{"formula": "Si4O5N2/Si(001) interface", "case": "Si dangling bond (backed by three Si, a centre of the Pb family) near the interface, 0.9 Å into the Si from interface 1, total charge -1, reaction: Si-H → bare Si + H in a nearby bond", "xc": "HISS", "remark": "one path at one site in one model; an end point may not be fully relaxed; more than one step, with one saddle converged; the same calculation in HSE06 missed its lab check", "energy of the transition state relative to the neutral passivated site alone and an electron at the conduction edge of Si [eV]": 3.00}